Calculated properties

Crystal, Symmetry, Theory, Remark, Total magnetic moment per atom [Bohr magnetons per atom]
V2SiO6, C2/c, r2SCAN+U, -, 0.00
Ba6Lu4O16, P-1, DFT-r2SCAN, the magnetic order is undecided, 0.04
Co-Cu compound Co3Cu5, Pmmm, DFT-r2SCAN, the magnetic order is undecided, 0.00
In2GeTe4, P63/mmc, r2SCAN+rVV10, -, 0.00
Bi2Ir2O7, Fd-3m, DFT-r2SCAN, -, 0.00
hafnium tungsten oxide HfWO4, P-1, DFT-r2SCAN, -, 0.00
Mn4CN, I-4m2, optB86b-vdW, -, 0.00
palladium silicide PdSi3, Cmcm, DFT-r2SCAN, -, 0.00